According to DFT (LDA), triclinic SSe₃Si₄ [P1, no. 1] (remark: doubtful: it includes the strain energy of another functional's geometry) has a ΔE_mix vs. Cmc21 SiSe and Cmc21 SiS of 3.031 meV per atom.